HSE06 (partly with r2SCAN force constants) + T-matrix and Boltzmann transport run on gallium(III) arsenide (GaAs), substitutional carbon impurity at the gallium site, BTE-RTA, T = 300 K, q = +1, n_def = 1e20 cm⁻³, carrier-phonon scattering not included (remark: the same calculation in r2SCAN missed its lab check on dopants that give free carriers; the defect's scattering is probably a little low) finished: frequency below which phonons contribute 50% of κ_L = 1.5 THz, phonon mean free path Λ corresponding to a normalized cumulative thermal conductivity of 50% = 300 nm
r2SCAN+rVV10 run on bare Mo(110), reaction Mo(C6H6)2 → C12H11Mo* + H* (by C-H scission) at a full inhibitor layer of bis(dimethylamino)dimethylsilane (bound by SiMe2(NMe2)2 → SiC6H17N2* + ½ H2; 2.0 per nm²), 1.54 nm² cell (remark: not checked against measurements; a structure isn't fully relaxed; the inhibitors move aside, over an unknown barrier) finished: reaction energy with the products still adsorbed, referenced to the separated reactants = 0.43 eV
rev-vdW-DF2//r2SCAN+rVV10 run on a-Al2O3 (7.2 OH/nm²), reaction OH* + Hacac → acac* + H2O (Hacac = acetylacetone (enol)), 1.11 nm² supercell (remark: not checked against measurements; one patch of a glass that a learned potential made; the slab has a lower form) finished: reaction energy including product desorption, relative to the separated reactants, with the surface annealed = -0.33 eV
optB88-vdW//rev-vdW-DF2 run on SiH2N(CH3)2* → N(CH3)2* + SiH2* over the Si-terminated (011) facet of IrSi (b < a < c) (remark: the same calculation in rev-vdW-DF2 missed its lab check) finished: energy barrier for the surface reaction from the adsorbed initial state = 0.51 eV
scalar-relativistic CCSD(T) run on neutral Cd atom interacting with a neutral Au atom in vacuum, collision treated classically, repulsive wall only, lowest state found, as a function of relative translational energy (remark: not checked against measurements) finished: momentum transfer cross-section σ_mt at a collision energy of 100 eV = 5.75 Å², momentum transfer cross-section σ_mt at a collision energy of 300 eV = 3.75 Å²
rev-vdW-DF2 run on Rh(CH3C(O)CHC(CH2)O)(acac) adsorbed on Si-terminated MnP-type RhSi(011) (axes b < a < c), acac: acetylacetonate finished: Bader charge on the adsorbate (net) = -2.44 e, adsorption-induced work function change at a coverage of one adsorbate per 1.58 nm² = -0.66 eV, highest harmonic wavenumber of the adsorbate = 3094 cm-1
r2SCAN+rVV10 run on HCOOH adsorbate on a free graphene layer, 0.77 intact molecules per nm² finished: adsorption energy (negative if bound) = -0.25 eV
rev-vdW-DF2 run on single Sr atom on freestanding 1H-phase TaS2 monolayer with two S vacancies on opposite faces at nearest sites, adsorption geometry, 46-atom sheet under periodic boundary conditions finished: work function of the atom-bearing side = 4.67 eV